Calculated properties

Q: What does transition-state theory on ωB97M-V//r2SCAN+rVV10 give for the reaction Mo(CO)6 → Mo(CO)5* + CO at a full inhibitor layer of butanoic acid (bound by nPrCOOH + OH* → C4H7O2* + H2O; 3.4 per nm²) on a-SiO2 with an OH site density of 4.1 sites/nm² (1.45 nm² cell, gas at 10 Pa) (remark: not checked against measurements; one patch of a glass that a learned potential made; the slab has a lower form; with estimated vibrations)?
A: The decadic logarithm of the rate coefficient in s⁻¹ for reaction out of the adsorbed state at 250 °C is -0.4.

Q: What does transition-state theory on HSE06-D3(BJ)//r2SCAN+rVV10 give for the reaction N-[C3H7Cl2Si]* + Ru(EtCp)2 → N-Ru(EtCp)* + [C3H7Cl2Si]EtCp (Ru(EtCp)2 = bis(ethylcyclopentadienyl)ruthenium) at a full inhibitor layer of trichloro(propyl)silane (bound by Si(nPr)Cl3 + H* → SiC3H7Cl2* + HCl; 2.6 per nm²) on a-Si3N4 with 4.3 NH2/nm² and 4.3 NH/nm² (1.16 nm² cell, gas at 10 Pa) (remark: not checked against measurements; from a constrained structure, not a true saddle; its edge-sharing tetrahedra may be unusually reactive; one patch of a glass that a learned potential made; the slab has a lower form; with estimated vibrations)?
A: The decadic logarithm of the rate coefficient in s⁻¹ for reaction out of the adsorbed state at 250 °C is -48.7.